DFT results

## rhombohedral VTi₂WC₄ (R3̄m), neutral Va_C center (next to 3 Ti and 3 V), 32-atom supercell, elemental reference states
r2SCAN+SOC results
defect formation energy: 0.65 eV

## cubic NbTaSrBaO₆ (F4̄3m)
mBEEF results
remark: doubtful: the cell and its end members may not have kept one structure
energy of mixing from Ba2TaNbO6 and Sr2TaNbO6 in the Fm-3m structure: 3.605 meV/atom

## trigonal W₄NbTa (P3̄m1), Ti_Ta center, sublattice concentration 1/6
PET-OMAD-S (machine-learned potential) results
substitution energy: -0.04 eV

## tetragonal Al₅CuIr₄ (P4/mmm), (101)-oriented surface, 8.8 Å thick film
HLE17 results
work function: 4.77 eV